First-principles data

According to r2SCAN on HSE06 geometries, substitutional manganese on the gallium site neighboring substitutional zinc on the gallium site in wurtzite gallium nitride in P6<sub>3</sub>mc (charge +1, spin 1, about Cs symmetry, nucleus: Ga with 4 N at 1.92 to 2.03 Å, 3.2 Å from the atom with the most spin, mean of 2 alike) has a C<sub>Q</sub>(⁶⁹Ga) of 24.7 MHz and a Voronoi spin population of the atom of 0.009 electrons.

According to PBE0-D3(BJ)//ωB97X-D3(BJ), the gas-phase ion-pair dissociation e⁻ + SeCl(NiPr<sub>2</sub>) → Se(NiPr<sub>2</sub>)⁺ + Cl⁻ + e⁻ (remark: not checked against measurements) has a thermochemical threshold at 0 K of 6.37 eV.

According to harmonic transition-state theory on optB88-vdW//rev-vdW-DF2, the reaction Al(EtCp)I2* → AlI2* + (EtCp)* on Al-terminated Ni2Al3(10-11) (remark: the same calculation in rev-vdW-DF2 missed its lab check on barriers) has a log10 of the reverse reaction rate per site in s⁻¹ at unit coverages and 300 °C of 4.7 and a log₁₀ of the surface reaction probability per collision from the gas phase at 300 °C of 0.0.

At the harmonic transition-state theory on optB88-vdW//rev-vdW-DF2 level, CH<sub>3</sub>OH(a) → CH<sub>3</sub>(a) + OH(a) on Mo(321) precovered with 2.7 × 10¹⁴ CH<sub>2</sub>CHCH<sub>2</sub>/cm² (supercell area of 1.11 nm²) (remark: the same calculation in rev-vdW-DF2 missed its lab check on clean surfaces' barriers; a structure isn't fully relaxed) shows a log10(k<sub>f</sub>/s⁻¹) at 200 °C of 7.3, a log10(k<sub>f</sub>/s⁻¹) at 300 °C of 8.6, a log10(k<sub>f</sub>/s⁻¹) at 400 °C of 9.6 and a log10 of the reverse reaction rate per site in s⁻¹ at unit coverages and 300 °C of -9.6.